Formula & Symmetry & Functional & Remark & Mixing energy relative to HgZnSSe and HgZnSTe in the Cm structure [meV/atom] \\
\hline
Hg2Zn2S2TeSe & Cm & DFT (LDA) & doubtful: it includes the strain energy of another functional's geometry & 6.381 \\